DFT results

Crystal & Space group & Functional & Remark & ΔH_mix relative to MgHg₄S₂Se₃ (Imm2) and BeHg₄S₂Se₃ (Imm2) [meV/atom] \\
\hline
MgBeHg₈S₄Se₆ & C2, #5 & MS-PBEl & doubtful: it includes the strain energy of another functional's geometry & -9.279 \\